Calculated properties

r2SCAN + SOC + Boltzmann transport with a constant mean free path run on KIn4 [I4/mmm], r2SCAN structure (remark: the same calculation in r2SCAN missed its lab check; the mean Hall coefficient's sign depends on the scattering that is assumed; so anisotropic that a polycrystal's value can lie far from the mean) finished: apparent carrier concentration from the magnitude of the mean Hall coefficient at 295 K = 2.52 ×10²² cm⁻³, μ_Hall/ℓ (T = 295 K, MFP ℓ in nm) = 1.04 cm² V⁻¹ s⁻¹
LAK + Boltzmann transport with a constant mean free path run on Nb7P4 [C2/m], r2SCAN structure, axes b < c < a (remark: the same calculation in r2SCAN missed its lab check) finished: apparent carrier concentration from the magnitude of the mean Hall coefficient at 295 K = 2.46 ×10²² cm⁻³, μ_Hall/ℓ (T = 295 K, MFP ℓ in nm) = 1.19 cm² V⁻¹ s⁻¹
PBEsol + Boltzmann transport with a constant mean free path run on BaOs₄Sb₁₂ skutterudite, r2SCAN-relaxed structure (remark: the same calculation in r2SCAN missed its lab check) finished: apparent carrier concentration from the magnitude of the mean Hall coefficient at 295 K = 1.27 ×10²² cm⁻³, μ_Hall/ℓ (T = 295 K, MFP ℓ in nm) = 1.49 cm² V⁻¹ s⁻¹
LAK + Boltzmann transport with a constant mean free path run on β-Ta2H [C222], r2SCAN structure, axes a < b < c (remark: the same calculation in r2SCAN missed its lab check) finished: apparent carrier concentration from the magnitude of the mean Hall coefficient at 295 K = 3.70 ×10²² cm⁻³, μ_Hall/ℓ (T = 295 K, MFP ℓ in nm) = 1.79 cm² V⁻¹ s⁻¹
r2SCAN + SOC + Boltzmann transport with a constant mean free path run on BaPt₅ [P6/mmm, hexagonal], r2SCAN-relaxed structure (remark: the same calculation in r2SCAN missed its lab check; the mean Hall coefficient's sign depends on the scattering that is assumed; may not be converged) finished: apparent carrier concentration from the magnitude of the mean Hall coefficient at 295 K = 15.5 ×10²² cm⁻³, μ_Hall/ℓ (T = 295 K, MFP ℓ in nm) = 0.239 cm² V⁻¹ s⁻¹
PBEsol + Boltzmann transport with a constant mean free path run on Pd₃Te₂ [Cmcm, orthorhombic], at the r2SCAN equilibrium geometry, lattice constants ordered a < c < b (remark: the same calculation in r2SCAN missed its lab check; so anisotropic that a polycrystal's value can lie far from the mean) finished: apparent carrier concentration from the magnitude of the mean Hall coefficient at 295 K = 4.09 ×10²² cm⁻³, μ_Hall/ℓ (T = 295 K, MFP ℓ in nm) = 1.18 cm² V⁻¹ s⁻¹
HSE06 + Boltzmann transport with a constant mean free path run on WP2 [C2/m], r2SCAN structure, axes b < c < a (remark: the same calculation in r2SCAN missed its lab check; so anisotropic that a polycrystal's value can lie far from the mean) finished: apparent carrier concentration from the magnitude of the mean Hall coefficient at 295 K = 1.60 ×10²² cm⁻³, μ_Hall/ℓ (T = 295 K, MFP ℓ in nm) = 1.01 cm² V⁻¹ s⁻¹
HSE06 + Boltzmann transport with a constant mean free path run on B2 ZrRu, r2SCAN-relaxed structure (remark: the same calculation in r2SCAN missed its lab check) finished: apparent carrier concentration from the magnitude of the mean Hall coefficient at 295 K = 2.07 ×10²² cm⁻³, μ_Hall/ℓ (T = 295 K, MFP ℓ in nm) = 1.54 cm² V⁻¹ s⁻¹
LAK + Boltzmann transport with a constant mean free path run on Pd₂In₃ [P3̄m1, trigonal], r2SCAN-relaxed structure (remark: the same calculation in r2SCAN missed its lab check) finished: apparent carrier concentration from the magnitude of the mean Hall coefficient at 295 K = 2.53 ×10²² cm⁻³, μ_Hall/ℓ (T = 295 K, MFP ℓ in nm) = 1.64 cm² V⁻¹ s⁻¹
r2SCAN + Boltzmann transport with a constant mean free path run on Ba3Rh4Ge16 [I4/mmm], r2SCAN structure (remark: this method missed its lab check; the bands' parts of the mean Hall coefficient nearly cancel, so unequal scattering could change even its sign) finished: apparent carrier concentration from the magnitude of the mean Hall coefficient at 295 K = 5.42 ×10²² cm⁻³, μ_Hall/ℓ (T = 295 K, MFP ℓ in nm) = 0.525 cm² V⁻¹ s⁻¹
PBEsol + Boltzmann transport with a constant mean free path run on Ba2Cu3P4 [Ibam], r2SCAN structure, axes c < a < b (remark: the same calculation in r2SCAN missed its lab check) finished: apparent carrier concentration from the magnitude of the mean Hall coefficient at 295 K = 0.670 ×10²² cm⁻³, μ_Hall/ℓ (T = 295 K, MFP ℓ in nm) = 3.21 cm² V⁻¹ s⁻¹
r2SCAN + Boltzmann transport with a constant mean free path run on potassium hexaboride (KB₆) [Pm3̄m, cubic], r2SCAN-relaxed structure (remark: this method missed its lab check) finished: apparent carrier concentration from the magnitude of the mean Hall coefficient at 295 K = 1.78 ×10²² cm⁻³, μ_Hall/ℓ (T = 295 K, MFP ℓ in nm) = 2.00 cm² V⁻¹ s⁻¹
HSE06 + Boltzmann transport with a constant mean free path run on CaNi4Sn2 [I4/mcm], r2SCAN structure (remark: the same calculation in r2SCAN missed its lab check; so anisotropic that a polycrystal's value can lie far from the mean) finished: apparent carrier concentration from the magnitude of the mean Hall coefficient at 295 K = 2.41 ×10²² cm⁻³, μ_Hall/ℓ (T = 295 K, MFP ℓ in nm) = 1.65 cm² V⁻¹ s⁻¹
r2SCAN + Boltzmann transport with a constant mean free path run on AlB2-type hafnium diboride [P6/mmm, hexagonal], r2SCAN-relaxed structure (remark: this method missed its lab check) finished: apparent carrier concentration from the magnitude of the mean Hall coefficient at 295 K = 0.425 ×10²² cm⁻³, μ_Hall/ℓ (T = 295 K, MFP ℓ in nm) = 6.74 cm² V⁻¹ s⁻¹
r2SCAN + Boltzmann transport with a constant mean free path run on ScIr₃B₄ [P6₃/m, hexagonal], r2SCAN-relaxed structure (remark: this method missed its lab check) finished: apparent carrier concentration from the magnitude of the mean Hall coefficient at 295 K = 0.265 ×10²² cm⁻³, μ_Hall/ℓ (T = 295 K, MFP ℓ in nm) = 4.39 cm² V⁻¹ s⁻¹
LAK + Boltzmann transport with a constant mean free path run on LaRhIn5 [P4/mmm], r2SCAN structure (remark: the same calculation in r2SCAN missed its lab check) finished: apparent carrier concentration from the magnitude of the mean Hall coefficient at 295 K = 2.59 ×10²² cm⁻³, μ_Hall/ℓ (T = 295 K, MFP ℓ in nm) = 1.22 cm² V⁻¹ s⁻¹
LAK + Boltzmann transport with a constant mean free path run on V8N [P42/mnm], r2SCAN structure (remark: the same calculation in r2SCAN missed its lab check; so anisotropic that a polycrystal's value can lie far from the mean) finished: apparent carrier concentration from the magnitude of the mean Hall coefficient at 295 K = 3.46 ×10²² cm⁻³, μ_Hall/ℓ (T = 295 K, MFP ℓ in nm) = 1.86 cm² V⁻¹ s⁻¹
PBEsol + Boltzmann transport with a constant mean free path run on AuCu3-type YIn₃ [Pm3̄m, cubic], r2SCAN-relaxed structure (remark: the same calculation in r2SCAN missed its lab check) finished: apparent carrier concentration from the magnitude of the mean Hall coefficient at 295 K = 29.9 ×10²² cm⁻³, μ_Hall/ℓ (T = 295 K, MFP ℓ in nm) = 0.186 cm² V⁻¹ s⁻¹
r2SCAN + SOC + Boltzmann transport with a constant mean free path run on TaNiP₂ [Pnma, orthorhombic], r2SCAN-relaxed structure, b < a < c (remark: the same calculation in r2SCAN missed its lab check) finished: apparent carrier concentration from the magnitude of the mean Hall coefficient at 295 K = 1.01 ×10²² cm⁻³, μ_Hall/ℓ (T = 295 K, MFP ℓ in nm) = 2.30 cm² V⁻¹ s⁻¹
r2SCAN + SOC + Boltzmann transport with a constant mean free path run on YNiGa₂ [Cmcm, orthorhombic], at the r2SCAN equilibrium geometry, lattice constants ordered a < c < b (remark: the same calculation in r2SCAN missed its lab check; so anisotropic that a polycrystal's value can lie far from the mean) finished: apparent carrier concentration from the magnitude of the mean Hall coefficient at 295 K = 2.51 ×10²² cm⁻³, μ_Hall/ℓ (T = 295 K, MFP ℓ in nm) = 1.40 cm² V⁻¹ s⁻¹
r2SCAN + SOC + Boltzmann transport with a constant mean free path run on HfBi₂ [Pnnm, orthorhombic], r²SCAN geometry, c < a < b setting (remark: the same calculation in r2SCAN missed its lab check; without dispersion, so weakly bound layers or chains may lie too far apart; the mean Hall coefficient's sign depends on the scattering that is assumed; so anisotropic that a polycrystal's value can lie far from the mean) finished: apparent carrier concentration from the magnitude of the mean Hall coefficient at 295 K = 1.73 ×10²² cm⁻³, μ_Hall/ℓ (T = 295 K, MFP ℓ in nm) = 0.417 cm² V⁻¹ s⁻¹
r2SCAN + SOC + Boltzmann transport with a constant mean free path run on LaNiIn [P-62m], r2SCAN structure (remark: the same calculation in r2SCAN missed its lab check; so anisotropic that a polycrystal's value can lie far from the mean) finished: apparent carrier concentration from the magnitude of the mean Hall coefficient at 295 K = 2.10 ×10²² cm⁻³, μ_Hall/ℓ (T = 295 K, MFP ℓ in nm) = 1.76 cm² V⁻¹ s⁻¹
HSE06 + Boltzmann transport with a constant mean free path run on NiAs-type PtSb [P63/mmc], r2SCAN structure (remark: the same calculation in r2SCAN missed its lab check) finished: apparent carrier concentration from the magnitude of the mean Hall coefficient at 295 K = 4.76 ×10²² cm⁻³, μ_Hall/ℓ (T = 295 K, MFP ℓ in nm) = 1.17 cm² V⁻¹ s⁻¹
r2SCAN + SOC + Boltzmann transport with a constant mean free path run on Zr₅Al₄ [P6₃/mcm, hexagonal], r2SCAN-relaxed structure (remark: the same calculation in r2SCAN missed its lab check; so anisotropic that a polycrystal's value can lie far from the mean) finished: apparent carrier concentration from the magnitude of the mean Hall coefficient at 295 K = 1.77 ×10²² cm⁻³, μ_Hall/ℓ (T = 295 K, MFP ℓ in nm) = 1.78 cm² V⁻¹ s⁻¹